Calculated properties

rhombohedral CaY2Au4In [R-3m, no. 166] / r²SCAN / Fermi-level DOS including spin-orbit effects 0.40 per eV per atom